Calculated properties

| Crystal | Case | Functional | Remark | Result |
|---|---|---|---|---|
| Cl substituting for Ni at the metastable form of the coincidence interface of Si-terminated NiSi2(111) with N-terminated TiN(111) | substituting on the most open Ni site, one solute atom per 0.88 nm², matched at 7:12 surface cells, rotated by 10.9°, TiN strained by -2.8% and -2.8% | r²SCAN | not checked against measurements; an idealized interface, with no sites tried inside the TiN; the clean interface may be only metastable; the solute relaxes over 1 Å off that site | segregation energy from substitutional solution in the NiSi2 bulk (negative when the solute is bound) -4.30 eV |
| copper substituting for silicon at the Σ5 (310)[001] symmetric tilt grain boundary in fluorite NiSi2 | one solute atom per 0.92 nm² | GGA-PBEsol | not checked against measurements | segregation energy at the most stable site, relative to a substitutional site in bulk NiSi2 (negative = favorable segregation) 0.32 eV |